Relaxed structures from a DFT study of Ta substituting for W at the (112)[1-10] symmetric tilt grain boundary in C11b WSi2

They can include metastable forms and reference structures, such as a clean host or a free molecule. Learned potentials proposed many of the starting structures, and made any amorphous part.

A periodic cell (Si112TaW55), relaxed in r2SCAN with the first 20 atoms held:
168
Lattice="9.0838 0 0 4.5419 9.0292 0 0 0 28.2656" pbc="T T T"
W 1.135 0.499 0
W 5.677 0.499 0
W 5.677 5.014 0
W 10.219 5.014 0
Si 3.406 3.992 1.119
Si 7.948 3.992 1.119
Si 7.948 8.506 1.119
Si 12.49 8.506 1.119
Si 5.677 2.716 1.341
Si 10.219 2.716 1.341
Si 5.677 7.231 1.341
Si 10.219 7.231 1.341
Si 5.677 2.716 26.925
Si 10.219 2.716 26.925
Si 5.677 7.231 26.925
Si 10.219 7.231 26.925
Si 3.406 3.992 27.147
Si 7.948 3.992 27.147
Si 7.948 8.506 27.147
Si 12.49 8.506 27.147
W 3.406 1.678 2.209
W 7.948 1.678 2.209
W 3.406 6.192 2.209
W 7.948 6.192 2.209
Si 1.135 0.54 2.761
Si 5.677 0.54 2.761
Si 5.677 5.055 2.761
Si 10.219 5.055 2.761
Si 3.406 3.943 3.554
Si 7.948 3.943 3.554
Si 7.948 8.457 3.554
Si 12.49 8.457 3.554
W 5.677 2.806 4.094
W 10.219 2.806 4.094
W 5.677 7.321 4.094
W 10.219 7.321 4.094
Si 3.406 1.685 4.756
Si 7.948 1.685 4.756
Si 3.406 6.2 4.756
Si 7.948 6.2 4.756
Si 1.135 0.546 5.42
Si 5.677 0.546 5.42
Si 5.677 5.06 5.419
Si 10.219 5.06 5.419
W 3.406 3.946 6.098
W 7.947 3.946 6.099
W 7.947 8.46 6.099
W 12.489 8.46 6.098
Si 5.676 2.824 6.715
Si 10.218 2.824 6.715
Si 5.676 7.339 6.714
Si 10.218 7.339 6.714
Si 3.405 1.686 7.409
Si 7.947 1.686 7.41
Si 3.406 6.203 7.408
Si 7.947 6.201 7.409
W 1.135 0.565 8.018
W 5.675 0.565 8.018
W 5.677 5.079 8.018
W 10.218 5.079 8.018
Si 3.405 3.965 8.705
Si 7.947 3.965 8.707
Si 7.947 8.479 8.705
Si 12.489 8.48 8.705
Si 5.676 2.824 9.366
Si 10.218 2.824 9.366
Si 5.677 7.34 9.366
Si 10.217 7.34 9.366
W 3.405 1.7 10.022
W 7.947 1.702 10.021
W 3.405 6.221 10.01
W 7.947 6.218 10.023
Si 1.134 0.567 10.573
Si 5.676 0.567 10.573
Si 5.676 5.084 10.572
Si 10.218 5.084 10.572
Si 3.405 3.972 11.357
Si 7.947 3.971 11.366
Si 7.947 8.482 11.367
Si 12.489 8.482 11.366
W 5.678 2.829 11.905
W 10.215 2.829 11.905
W 5.676 7.348 11.91
W 10.217 7.348 11.911
Si 3.405 1.772 12.78
Si 7.947 1.795 12.788
Si 3.405 6.313 12.786
Si 7.947 6.3 12.789
Si 1.134 0.518 13.012
Si 5.675 0.518 13.012
Si 5.686 5.03 13.014
Si 10.207 5.03 13.015
Ta 3.405 3.996 14.133
W 7.946 4.011 14.133
W 7.947 8.507 14.133
W 12.488 8.533 14.133
Si 1.135 0.518 15.254
Si 5.675 0.518 15.254
Si 5.687 5.03 15.252
Si 10.207 5.03 15.252
Si 3.405 1.773 15.485
Si 7.947 1.795 15.478
Si 3.405 6.313 15.48
Si 7.947 6.301 15.477
W 5.679 2.829 16.361
W 10.215 2.829 16.361
W 5.677 7.348 16.355
W 10.217 7.348 16.355
Si 3.405 3.972 16.91
Si 7.947 3.971 16.9
Si 7.947 8.482 16.899
Si 12.489 8.482 16.901
Si 1.134 0.567 17.693
Si 5.676 0.567 17.693
Si 5.676 5.084 17.694
Si 10.218 5.084 17.694
W 3.405 1.7 18.244
W 7.947 1.702 18.245
W 7.947 6.218 18.243
W 3.405 6.221 18.256
Si 5.676 2.824 18.9
Si 10.218 2.824 18.9
Si 5.677 7.34 18.9
Si 10.217 7.34 18.9
Si 3.405 3.965 19.561
Si 7.947 3.965 19.559
Si 7.947 8.479 19.561
Si 12.489 8.48 19.561
W 1.136 0.565 20.247
W 5.676 0.565 20.247
W 5.677 5.079 20.248
W 10.218 5.079 20.248
Si 3.406 1.686 20.857
Si 7.948 1.686 20.856
Si 3.406 6.203 20.858
Si 7.948 6.201 20.857
Si 5.676 2.824 21.551
Si 10.219 2.824 21.551
Si 5.677 7.339 21.551
Si 10.218 7.339 21.552
W 3.406 3.946 22.167
W 7.948 3.946 22.167
W 7.948 8.46 22.167
W 12.489 8.46 22.168
Si 1.135 0.546 22.846
Si 5.677 0.546 22.846
Si 5.677 5.06 22.847
Si 10.219 5.06 22.847
Si 3.406 1.685 23.51
Si 7.948 1.685 23.51
Si 3.406 6.2 23.51
Si 7.948 6.2 23.509
W 5.677 2.806 24.172
W 10.219 2.806 24.172
W 5.677 7.321 24.172
W 10.219 7.321 24.172
Si 3.406 3.943 24.712
Si 7.948 3.943 24.712
Si 7.948 8.457 24.712
Si 12.49 8.457 24.712
Si 1.135 0.54 25.504
Si 5.677 0.54 25.504
Si 5.677 5.055 25.504
Si 10.219 5.055 25.504
W 3.406 1.678 26.057
W 7.948 1.678 26.057
W 3.406 6.192 26.057
W 7.948 6.192 26.057

A periodic cell (Si112TaW55), relaxed in r2SCAN with the first 20 atoms held:
168
Lattice="9.0838 0 0 4.5419 9.0292 0 0 0 28.2656" pbc="T T T"
W 1.135 0.499 0
W 5.677 0.499 0
W 5.677 5.014 0
W 10.219 5.014 0
Si 3.406 3.992 1.119
Si 7.948 3.992 1.119
Si 7.948 8.506 1.119
Si 12.49 8.506 1.119
Si 5.677 2.716 1.341
Si 10.219 2.716 1.341
Si 5.677 7.231 1.341
Si 10.219 7.231 1.341
Si 5.677 2.716 26.925
Si 10.219 2.716 26.925
Si 5.677 7.231 26.925
Si 10.219 7.231 26.925
Si 3.406 3.992 27.147
Si 7.948 3.992 27.147
Si 7.948 8.506 27.147
Si 12.49 8.506 27.147
W 3.406 1.678 2.21
W 7.948 1.678 2.21
W 3.406 6.193 2.21
W 7.948 6.193 2.21
Si 1.135 0.541 2.763
Si 5.677 0.541 2.763
Si 5.677 5.056 2.764
Si 10.219 5.056 2.763
Si 3.406 3.943 3.556
Si 7.948 3.943 3.556
Si 7.948 8.458 3.556
Si 12.49 8.458 3.556
W 5.677 2.807 4.096
W 10.219 2.808 4.095
W 5.677 7.322 4.096
W 10.219 7.322 4.096
Si 3.406 1.686 4.759
Si 7.948 1.686 4.759
Si 3.406 6.201 4.758
Si 7.948 6.201 4.758
Si 1.135 0.548 5.422
Si 5.677 0.546 5.422
Si 5.677 5.061 5.422
Si 10.219 5.063 5.422
W 3.407 3.947 6.101
W 7.947 3.947 6.101
W 7.948 8.462 6.102
W 12.49 8.462 6.102
Si 5.677 2.826 6.719
Si 10.219 2.826 6.72
Si 5.677 7.339 6.717
Si 10.219 7.34 6.719
Si 3.406 1.688 7.413
Si 7.948 1.688 7.413
Si 3.406 6.203 7.413
Si 7.948 6.203 7.413
W 1.135 0.565 8.021
W 5.677 0.567 8.025
W 5.677 5.082 8.022
W 10.219 5.084 8.016
Si 3.406 3.967 8.709
Si 7.948 3.967 8.709
Si 7.947 8.481 8.711
Si 12.491 8.481 8.711
Si 5.677 2.827 9.373
Si 10.219 2.83 9.368
Si 5.677 7.343 9.371
Si 10.219 7.338 9.374
W 3.411 1.703 10.025
W 7.943 1.703 10.025
W 3.409 6.222 10.029
W 7.946 6.222 10.029
Si 1.135 0.575 10.576
Si 5.677 0.569 10.578
Si 5.677 5.08 10.574
Si 10.219 5.073 10.582
Si 3.418 3.973 11.372
Si 7.936 3.973 11.372
Si 7.948 8.485 11.369
Si 12.489 8.485 11.369
W 5.677 2.832 11.921
W 5.677 7.337 11.914
W 10.219 7.359 11.92
Ta 10.219 2.829 11.965
Si 3.412 1.79 12.806
Si 7.942 1.79 12.807
Si 3.41 6.311 12.793
Si 7.944 6.311 12.793
Si 1.135 0.49 13.015
Si 5.676 0.521 13.015
Si 5.676 5.031 13.012
Si 10.218 5.076 13.02
W 3.415 4.015 14.147
W 7.935 4.016 14.147
W 7.951 8.518 14.145
W 12.483 8.518 14.145
Si 1.133 0.518 15.252
Si 5.675 0.514 15.257
Si 5.675 5.027 15.252
Si 10.217 5.029 15.253
Si 3.407 1.792 15.473
Si 7.944 1.792 15.473
Si 3.404 6.305 15.477
Si 7.947 6.305 15.477
W 10.217 2.831 16.349
W 5.675 2.829 16.354
W 5.675 7.345 16.352
W 10.217 7.344 16.352
Si 3.404 3.969 16.898
Si 7.946 3.969 16.898
Si 7.945 8.483 16.898
Si 12.489 8.483 16.898
Si 1.133 0.566 17.691
Si 5.675 0.565 17.692
Si 5.675 5.082 17.691
Si 10.217 5.081 17.69
W 3.404 1.702 18.238
W 7.947 1.702 18.238
W 3.405 6.217 18.24
W 7.946 6.217 18.24
Si 5.676 2.824 18.896
Si 10.217 2.824 18.894
Si 5.675 7.338 18.896
Si 10.217 7.338 18.896
Si 3.405 3.964 19.557
Si 7.946 3.964 19.557
Si 7.946 8.479 19.558
Si 12.489 8.479 19.558
W 1.134 0.564 20.243
W 5.676 0.564 20.243
W 5.676 5.078 20.243
W 10.218 5.078 20.242
Si 3.405 1.685 20.853
Si 7.947 1.685 20.853
Si 3.405 6.2 20.854
Si 7.947 6.2 20.854
Si 5.676 2.823 21.549
Si 10.218 2.823 21.548
Si 5.676 7.338 21.549
Si 10.218 7.338 21.549
W 3.405 3.945 22.163
W 7.947 3.945 22.164
W 7.947 8.46 22.164
W 12.489 8.46 22.164
Si 1.134 0.545 22.844
Si 5.676 0.544 22.844
Si 5.676 5.059 22.844
Si 10.218 5.059 22.844
Si 3.405 1.685 23.507
Si 7.947 1.685 23.507
Si 3.406 6.199 23.507
Si 7.947 6.199 23.507
W 5.677 2.806 24.169
W 10.218 2.806 24.169
W 5.677 7.32 24.169
W 10.219 7.32 24.169
Si 3.406 3.942 24.71
Si 7.947 3.942 24.71
Si 7.947 8.457 24.71
Si 12.489 8.457 24.71
Si 1.135 0.54 25.503
Si 5.677 0.54 25.503
Si 5.677 5.054 25.503
Si 10.219 5.054 25.503
W 3.406 1.677 26.055
W 7.948 1.677 26.055
W 3.406 6.192 26.055
W 7.948 6.192 26.055

A slab (Si112TaW55), relaxed in r2SCAN with the first 20 atoms held:
168
Lattice="9.0838 0 0 4.5419 9.0292 0 0 0 40.47" pbc="T T F"
Si 5.676 2.762 17.906
Si 10.218 2.762 17.906
Si 5.676 7.276 17.906
Si 10.218 7.276 17.906
Si 3.405 4.038 18.129
Si 7.947 4.038 18.129
Si 7.947 8.552 18.129
Si 12.489 8.552 18.129
W 1.134 0.542 19.252
W 5.676 0.542 19.252
W 5.676 5.057 19.252
W 10.218 5.057 19.252
Si 3.405 4.036 20.371
Si 7.947 4.036 20.371
Si 7.947 8.551 20.371
Si 12.489 8.551 20.371
Si 5.676 2.761 20.596
Si 10.218 2.761 20.596
Si 5.676 7.275 20.596
Si 10.218 7.275 20.596
Si 3.403 2.213 6.501
Si 7.945 2.213 6.501
Si 3.403 6.728 6.501
Si 7.945 6.728 6.501
W 5.674 2.813 7.374
W 10.216 2.813 7.374
W 5.674 7.327 7.374
W 10.216 7.327 7.374
Si 3.404 4.01 7.985
Si 7.946 4.01 7.985
Si 7.946 8.525 7.985
Si 12.488 8.525 7.985
Si 1.133 0.6 8.485
Si 5.675 0.601 8.485
Si 5.675 5.115 8.485
Si 10.217 5.115 8.485
W 3.404 1.739 9.262
W 7.946 1.739 9.262
W 3.404 6.254 9.262
W 7.946 6.254 9.262
Si 5.675 2.853 9.885
Si 10.217 2.853 9.885
Si 5.675 7.367 9.885
Si 10.217 7.367 9.885
Si 3.404 3.996 10.536
Si 7.946 3.996 10.536
Si 7.946 8.51 10.536
Si 12.488 8.51 10.536
W 1.133 0.604 11.209
W 5.675 0.604 11.209
W 5.675 5.119 11.209
W 10.217 5.119 11.209
Si 3.404 1.728 11.841
Si 7.946 1.728 11.841
Si 3.404 6.243 11.841
Si 7.946 6.243 11.841
Si 5.675 2.862 12.528
Si 10.217 2.862 12.528
Si 5.675 7.376 12.528
Si 10.217 7.376 12.528
W 3.404 3.992 13.15
W 7.946 3.992 13.15
W 7.946 8.507 13.15
W 12.488 8.507 13.15
Si 1.133 0.593 13.814
Si 5.675 0.593 13.814
Si 5.675 5.108 13.814
Si 10.217 5.108 13.814
Si 3.404 1.728 14.492
Si 7.946 1.728 14.492
Si 3.404 6.243 14.492
Si 7.946 6.243 14.491
W 5.675 2.853 15.15
W 10.217 2.853 15.15
W 5.675 7.368 15.15
W 10.217 7.368 15.15
Si 3.404 3.989 15.692
Si 7.946 3.989 15.692
Si 7.946 8.503 15.692
Si 12.488 8.503 15.692
Si 1.134 0.586 16.48
Si 5.676 0.586 16.48
Si 5.676 5.101 16.48
Si 10.217 5.101 16.48
W 3.405 1.722 17.039
W 7.946 1.722 17.039
W 3.405 6.237 17.039
W 7.947 6.237 17.039
W 3.406 1.721 21.464
W 7.947 1.721 21.464
W 3.406 6.236 21.464
W 7.947 6.236 21.464
Si 1.135 0.585 22.018
Si 5.676 0.585 22.018
Si 5.676 5.1 22.018
Si 10.218 5.1 22.018
Si 3.406 3.987 22.809
Si 7.947 3.987 22.809
Si 7.947 8.502 22.809
Si 12.489 8.502 22.809
W 5.676 2.852 23.352
W 10.218 2.852 23.352
W 5.677 7.366 23.352
W 10.218 7.366 23.352
Si 3.406 1.73 24.01
Si 7.947 1.73 24.011
Si 3.406 6.245 24.011
Si 7.948 6.245 24.01
Si 1.134 0.592 24.684
Si 5.677 0.592 24.684
Si 5.677 5.107 24.684
Si 10.219 5.107 24.684
W 3.406 3.993 25.355
W 7.948 3.992 25.355
W 7.948 8.507 25.354
W 12.489 8.506 25.353
Si 5.677 2.869 25.976
Si 10.219 2.869 25.976
Si 5.676 7.384 25.976
Si 10.219 7.384 25.976
Si 3.406 1.731 26.657
Si 7.948 1.73 26.662
Si 3.406 6.247 26.661
Si 7.948 6.246 26.658
W 1.134 0.613 27.294
W 5.678 0.613 27.294
W 5.677 5.127 27.294
W 10.219 5.127 27.294
Si 3.406 4.002 27.962
Si 7.948 3.999 27.955
Si 7.948 8.515 27.956
Si 12.49 8.515 27.959
Si 5.674 2.865 28.625
Si 10.222 2.865 28.625
Si 5.675 7.377 28.62
Si 10.221 7.377 28.62
W 3.406 1.739 29.256
W 7.948 1.745 29.266
W 3.406 6.256 29.256
W 7.948 6.255 29.253
Si 1.135 0.616 29.927
Si 5.677 0.616 29.927
Si 5.676 5.135 29.931
Si 10.22 5.135 29.931
Si 3.406 3.998 30.59
Si 7.948 3.995 30.577
Si 7.948 8.496 30.582
Si 12.49 8.501 30.59
W 5.666 2.877 31.211
W 10.231 2.877 31.211
W 5.674 7.392 31.2
W 10.223 7.392 31.2
Si 3.406 1.7 31.935
Si 7.949 1.737 31.99
Si 3.406 6.249 32.014
Si 7.949 6.248 31.972
Si 1.139 0.631 32.491
Si 5.675 0.631 32.491
Si 5.689 5.146 32.502
Si 10.209 5.146 32.501
W 7.949 3.963 33.06
W 7.948 8.457 33.085
W 12.49 8.472 33.095
Ta 3.407 3.909 33.184
Si 5.757 3.334 33.991
Si 10.14 3.333 33.991
Si 5.676 7.848 33.955
Si 10.221 7.848 33.955

A slab (Si112TaW55), relaxed in r2SCAN with the first 20 atoms held:
168
Lattice="9.0838 0 0 4.5419 9.0292 0 0 0 40.47" pbc="T T F"
Si 5.676 2.762 17.906
Si 10.218 2.762 17.906
Si 5.676 7.276 17.906
Si 10.218 7.276 17.906
Si 3.405 4.038 18.129
Si 7.947 4.038 18.129
Si 7.947 8.552 18.129
Si 12.489 8.552 18.129
W 1.134 0.542 19.252
W 5.676 0.542 19.252
W 5.676 5.057 19.252
W 10.218 5.057 19.252
Si 3.405 4.036 20.371
Si 7.947 4.036 20.371
Si 7.947 8.551 20.371
Si 12.489 8.551 20.371
Si 5.676 2.761 20.596
Si 10.218 2.761 20.596
Si 5.676 7.275 20.596
Si 10.218 7.275 20.596
Si 3.405 2.213 6.502
Si 7.947 2.213 6.502
Si 3.405 6.727 6.502
Si 7.947 6.727 6.502
W 5.676 2.813 7.374
W 10.218 2.813 7.374
W 5.676 7.327 7.374
W 10.218 7.327 7.374
Si 3.405 4.01 7.986
Si 7.947 4.01 7.986
Si 7.947 8.525 7.986
Si 12.489 8.525 7.986
Si 1.135 0.601 8.485
Si 5.676 0.601 8.485
Si 5.676 5.115 8.485
Si 10.218 5.115 8.485
W 3.406 1.74 9.262
W 7.947 1.74 9.262
W 3.406 6.254 9.262
W 7.947 6.254 9.262
Si 5.676 2.853 9.885
Si 10.218 2.853 9.885
Si 5.676 7.367 9.885
Si 10.218 7.367 9.885
Si 3.405 3.996 10.536
Si 7.947 3.996 10.536
Si 7.947 8.51 10.536
Si 12.489 8.51 10.536
W 1.135 0.604 11.209
W 5.676 0.604 11.209
W 5.676 5.119 11.209
W 10.218 5.119 11.209
Si 3.405 1.728 11.841
Si 7.947 1.728 11.841
Si 3.405 6.243 11.841
Si 7.947 6.243 11.841
Si 5.676 2.862 12.528
Si 10.218 2.862 12.528
Si 5.676 7.376 12.528
Si 10.218 7.376 12.528
W 3.405 3.992 13.15
W 7.947 3.992 13.15
W 7.947 8.507 13.15
W 12.489 8.507 13.15
Si 1.134 0.593 13.814
Si 5.676 0.593 13.814
Si 5.676 5.107 13.814
Si 10.218 5.107 13.814
Si 3.405 1.728 14.492
Si 7.947 1.728 14.492
Si 3.405 6.243 14.492
Si 7.947 6.243 14.492
W 5.676 2.853 15.15
W 10.218 2.853 15.15
W 5.676 7.368 15.15
W 10.218 7.368 15.15
Si 3.405 3.988 15.692
Si 7.947 3.988 15.692
Si 7.947 8.503 15.692
Si 12.489 8.503 15.692
Si 1.134 0.586 16.48
Si 5.676 0.586 16.48
Si 5.676 5.101 16.48
Si 10.218 5.101 16.48
W 3.405 1.722 17.039
W 7.947 1.722 17.039
W 3.405 6.237 17.039
W 7.947 6.237 17.039
W 3.405 1.721 21.465
W 7.947 1.721 21.465
W 3.405 6.235 21.464
W 7.947 6.235 21.464
Si 1.134 0.585 22.017
Si 5.676 0.585 22.017
Si 5.676 5.099 22.017
Si 10.218 5.1 22.017
Si 3.405 3.987 22.808
Si 7.947 3.987 22.808
Si 7.947 8.501 22.809
Si 12.488 8.501 22.809
W 5.676 2.851 23.353
W 10.218 2.852 23.352
W 5.676 7.366 23.352
W 10.218 7.366 23.351
Si 3.404 1.73 24.01
Si 7.947 1.73 24.01
Si 3.405 6.245 24.009
Si 7.947 6.245 24.009
Si 1.134 0.592 24.683
Si 5.676 0.591 24.683
Si 5.675 5.106 24.682
Si 10.218 5.107 24.683
W 3.405 3.992 25.355
W 7.946 3.992 25.355
W 7.948 8.507 25.355
W 12.486 8.507 25.355
Si 5.676 2.868 25.974
Si 10.217 2.869 25.976
Si 5.675 7.384 25.972
Si 10.218 7.383 25.974
Si 3.402 1.73 26.659
Si 7.949 1.73 26.659
Si 3.404 6.246 26.657
Si 7.947 6.246 26.657
W 1.134 0.612 27.291
W 5.676 0.616 27.302
W 5.676 5.126 27.293
W 10.217 5.128 27.289
Si 3.405 4 27.953
Si 7.945 4 27.953
Si 7.944 8.514 27.958
Si 12.491 8.514 27.958
Si 5.675 2.865 28.626
Si 10.217 2.862 28.616
Si 5.675 7.379 28.616
Si 10.217 7.374 28.622
W 3.399 1.743 29.271
W 7.952 1.743 29.271
W 3.408 6.258 29.256
W 7.944 6.258 29.256
Si 1.134 0.607 29.924
Si 5.675 0.616 29.932
Si 5.676 5.133 29.921
Si 10.217 5.132 29.93
Si 3.429 3.999 30.58
Si 7.922 3.999 30.58
Si 7.944 8.499 30.589
Si 12.491 8.499 30.589
W 5.676 2.871 31.208
W 5.676 7.38 31.195
W 10.217 7.396 31.204
Ta 10.217 2.877 31.258
Si 3.432 1.717 31.99
Si 7.919 1.717 31.99
Si 3.406 6.25 31.976
Si 7.945 6.25 31.976
Si 1.134 0.593 32.503
Si 5.676 0.619 32.494
Si 5.676 5.148 32.489
Si 10.218 5.193 32.505
W 3.399 3.957 33.091
W 7.952 3.956 33.091
W 7.946 8.444 33.101
W 12.489 8.444 33.101
Si 5.675 3.335 33.95
Si 10.217 3.459 34.049
Si 5.675 7.815 33.967
Si 10.217 7.834 33.963
